Computed values

[LDA+U] GdCuO2 (gadolinium copper oxide) (P63/mmc), -1% biaxial strain in the (0001) plane: maximum local spin moment = 6.853 Bohr magnetons
[DFT-PBEsol] SrCaAlGa (F-43m): density = 3.521 g/cc, mean NN distance = 3.251 Å, cell parameter a = 7.509 Å, mean Al-site bond distance (CN = 8) = 3.251 Å
[DFT-PBEsol] ordered KSn0.5Ge0.5Te2 (Fmm2) (remark: without LO-TO splitting): top zone-centre optical mode = 220 cm^-1
[hybrid DFT (HSE06)] ordered PbS0.2Se0.6Te0.2 (I4mm), -0.75% uniaxial strain along [001] (remark: without LO-TO splitting): top zone-centre optical mode = 203 cm^-1